With DFT-HSE06, we obtain for the Y_Si defect in beta-Si3N4 [P63/m] (charge -2, spin 1/2, about Cs symmetry, nucleus: N with 2 Si at 1.62 to 1.65 Å and 1 Y at 2.11 Å, 2.11 Å from the atom with the most spin, mean of 2 alike) (remark: this charge is never the stable one) a ¹⁴N A-tensor eigenvalue of smallest magnitude of 8.77 MHz, a principal component of A(¹⁴N) with the second-largest magnitude of 9.03 MHz, a largest-magnitude principal value of the ¹⁴N hyperfine tensor of 12.2 MHz and a core-polarization contribution to the ¹⁴N isotropic hyperfine coupling constant of -0.31 MHz.

With DFT-HSE06, we obtain for Fe on Ga's site in wurtzite GaN [P63mc] (charge -1, spin 2, about Cs symmetry, nucleus: N with 3 Ga at 1.90 to 1.91 Å and 1 Fe at 2.06 Å, 2.06 Å from the atom with the most spin) a ¹⁴N A-tensor eigenvalue of smallest magnitude of 2.10 MHz, a principal component of A(¹⁴N) with the second-largest magnitude of 2.53 MHz, a largest-magnitude principal value of the ¹⁴N hyperfine tensor of 3.93 MHz and a core-polarization contribution to the ¹⁴N isotropic hyperfine coupling constant of -0.41 MHz.